DFT results

crystal & case & theory & remark & result \\
\hline
adsorbed Mo(CO)6 on Mo(111) & - & rev-vdW-DF2 & this method missed its lab check & E_ads (negative if bound) -4.41 eV; formation energy ΔE_f with respect to solid molybdenum and gaseous CH4, H2O and H2 7.02 eV \\
benzaldehyde adsorbed on Si(100)-(2×1), with one Cl on each dimer atom & coverage 0.85 per nm², intact & rev-vdW-DF2//r2SCAN+rVV10 & not checked against measurements; at best metastable, as a reacted form is lower in r2SCAN+rVV10 & adsorption energy E_ads (negative = exothermic) -0.36 eV \\
XeF2 adsorbed on fluorinated monoclinic HfO2(001), with 7.6 bridging F per nm² & coverage 0.95 per nm², intact & ωB97M-V//r2SCAN+rVV10 & not checked against measurements; one of several forms of this termination; the surface is metastable, as it has a lower form; at best metastable, as a reacted form is lower in r2SCAN+rVV10 & adsorption energy E_ads (negative = exothermic) -1.14 eV \\
SiCl2 adsorbed on fluorinated α-Al2O3(0001), with 15.3 bridging F per nm² & coverage 0.73 per nm², intact & rev-vdW-DF2//r2SCAN+rVV10 & not checked against measurements & adsorption energy E_ads (negative = exothermic) -0.25 eV \\
incoming Cl atom adsorbed on Ru(0001) with 23.6 B per nm² already on the surface & lateral cell area: 1.02 nm² & rev-vdW-DF2 & this method missed its lab check on clean surfaces; the surface itself rearranges; the layer has a lower arrangement that the search missed; the search may have missed a lower arrangement of the layer & E_ads (negative if bound) -3.37 eV; shift in adsorption energy vs. the clean surface (positive if weaker) 0.65 eV \\
Co(acac)2 adsorbed on Co/Si-terminated CoSi2(110) & acac: acetylacetonate & rev-vdW-DF2 & this method missed its lab check & E_ads (negative if bound) -3.08 eV; formation energy ΔE_f with respect to solid cobalt and gaseous CH4, H2O and H2 8.30 eV \\
HF adsorbed on fluorinated MgO(111), with 13.1 bridging F per nm² & coverage 1.09 × 10¹⁴ cm⁻², molecular state & rev-vdW-DF2//r2SCAN+rVV10 & not checked against measurements & adsorption energy E_ads (negative = exothermic) -0.12 eV \\
HfCl4 adsorbed on α-cristobalite SiO2(101) with 4.9 NH2 per nm² & coverage 0.61 per nm², intact & ωB97M-V//r2SCAN+rVV10 & not checked against measurements; the surface is metastable, as it has a lower form & adsorption energy E_ads (negative = exothermic) -1.85 eV \\
cyclo[C(O)CH2CHCHCHCHCHCH] adsorbed on Cu(111) & - & optB88-vdW//rev-vdW-DF2 & the same calculation in rev-vdW-DF2 missed its lab check & E_ads (negative if bound) -1.12 eV; ΔE_f (vs. H2O(g), CH4(g), H2(g)) 9.24 eV \\
H2 adsorbed on an aluminum-terminated RuAl(100) slab precovered with 14.9 fluorine atoms per nm² & lateral cell area: 1.07 nm² & r2SCAN+rVV10//rev-vdW-DF2 & the same calculation in rev-vdW-DF2 missed its lab check on clean surfaces; the surface itself rearranges & E_ads (negative if bound) -0.06 eV; shift in adsorption energy vs. the clean surface (positive if weaker) -0.01 eV \\
N2 adsorbed on N/Ti-terminated TiN(100) & - & optB88-vdW//rev-vdW-DF2 & the same calculation in rev-vdW-DF2 missed its lab check & E_ads (negative if bound) -0.52 eV; ΔE_form (ref. NH3(g) and H2(g)) 1.03 eV \\
CH3Cl/C54-TiSi2(131) (Si/Ti-terminated, axis convention a < b < c) & - & r2SCAN+rVV10//rev-vdW-DF2 & the same calculation in rev-vdW-DF2 missed its lab check & E_ads (negative if bound) -1.01 eV; ΔE_f (vs. CH4(g), HCl(g), H2(g)) -0.07 eV \\
TiCl4 adsorbed on the hydroxylated (-111) surface of monoclinic ZrO2 carrying 2.3 terminal OH, 2.3 bridging OH and 2.3 H2O per nm² & coverage 0.75 × 10¹⁴ cm⁻², molecular state & rev-vdW-DF2//r2SCAN+rVV10 & not checked against measurements; partly dissociated, with a bond stretched by over 18%; a bond of the surface opens & adsorption energy E_ads (negative = exothermic) -1.93 eV \\
AlMe3 adsorbed on AlN(10-10), with one NH2 on each top Al and one H on each top N & coverage 1.08 × 10¹⁴ cm⁻², molecular state & r2SCAN+rVV10 & not checked against measurements; counts from the monomer, though the vapour can be largely dimers & adsorption energy E_ads (negative = exothermic) -1.46 eV \\
B2H6 adsorbed on bare amorphous InGaZnO4 & coverage 0.86 per nm², intact & rev-vdW-DF2//r2SCAN+rVV10 & not checked against measurements; one small patch, and a learned potential made the glass; at best metastable, as a reacted form is lower in r2SCAN+rVV10 & adsorption energy E_ads (negative = exothermic) -0.62 eV \\
B2H6/fluorinated w-ZnO(10-10) (11.9 F nm⁻²) & coverage 0.75 × 10¹⁴ cm⁻², molecular state & r2SCAN+rVV10 & not checked against measurements; the surface is metastable, as it has a lower form; at best metastable, as a reacted form is lower in r2SCAN+rVV10 & adsorption energy E_ads (negative = exothermic) -0.40 eV \\
cyclo[CH2CH2CH2CHCH]* on Al-terminated Al3Ti(110) & - & RPBE//rev-vdW-DF2 & the same calculation in rev-vdW-DF2 missed its lab check & E_ads (negative if bound) 0.14 eV; ΔE_form (ref. CH4(g) and H2(g)) 5.51 eV \\
trimethyl(pyrrolidino)silane adsorbed on β-Si3N4(0001) with 6.0 NH2 and 6.0 NH per nm² & coverage 0.67 × 10¹⁴ cm⁻², molecular state & ωB97M-V//r2SCAN+rVV10 & not checked against measurements & adsorption energy E_ads (negative = exothermic) -0.71 eV \\
NH3 on GaAs(110) where each outermost Ga holds one OH and each outermost As holds one H & coverage 0.74 × 10¹⁴ cm⁻², molecular state & HSE06-D3//r2SCAN+rVV10 & not checked against measurements; the surface is metastable, as it has a lower form; at best metastable, as a reacted form is lower in r2SCAN+rVV10; a bond of the surface opens & adsorption energy E_ads (negative = exothermic) -0.62 eV \\
adsorbed SiO on Al/Ni-terminated NiAl(110) & - & RPBE//rev-vdW-DF2 & the same calculation in rev-vdW-DF2 missed its lab check & E_ads (negative if bound) -1.65 eV; ΔE_f (vs. H2O(g), SiH4(g), H2(g)) -0.30 eV \\
N2 on NH/Rh(111) at a precoverage of 4.0 NH/nm² & lateral cell area: 1.01 nm² & RPBE//rev-vdW-DF2 & the same calculation in rev-vdW-DF2 missed its lab check on clean surfaces & E_ads (negative if bound) -0.09 eV; shift in adsorption energy vs. the clean surface (positive if weaker) 0.12 eV \\